Simulation summary

compound & space group & system & theory & remark & E$_{form}$ [eV] \\
\hline
X2-Sc2SiO5 & C2/c & neutral He interstitial, 32-atom cell, from the pure elements & LAK & doubtful: it includes the strain energy of another functional's geometry & 0.7 \\
Ge1 Hf2 Sb1 & P6$_{3}$/mmc & neutral antimony-on-germanium antisite (Sb$_\text{Ge}$), 32-atom supercell, referenced to the pure elements & TM & doubtful: it includes the strain energy of another functional's geometry & 0.5 \\
In3 Ru1 Y2 & P6$_{3}$/mmc & neutral indium-on-ruthenium antisite (In$_\text{Ru}$), 36-atom supercell, referenced to the pure elements & hybrid DFT (HSE06) & doubtful: it includes the strain energy of another functional's geometry & 0.3 \\
Cd5 Hg1 S1 Se5 & R3 & neutral interstitial hydrogen (H$_\text{i}$), 24-atom supercell, referenced to the pure elements & DFT (PBEsol) & - & 1.4 \\
ScMo2Al4 & I4/mmm & neutral Mo vacancy, 28-atom cell, from the pure elements & vdW-DF3-opt2 & doubtful: it includes the strain energy of another functional's geometry & 1.9 \\
Ag1 Au1 Hf1 Zr1 & P4mm & neutral hafnium-site vacancy (V$_\text{Hf}$), 32-atom supercell, referenced to the pure elements & DFT (r2SCAN) & - & 3.2 \\
Al1 N4 Sc2 Y1 & C2/m & neutral yttrium-on-aluminum antisite (Y$_\text{Al}$), 32-atom supercell, referenced to the pure elements & rev-vdW-DF2 & doubtful: it includes the strain energy of another functional's geometry & -1.4 \\
Cr1 K1 S2 & R3m & neutral interstitial oxygen (O$_\text{i}$), 28-atom supercell, referenced to the pure elements & DFT (r2SCAN) & - & -1.1 \\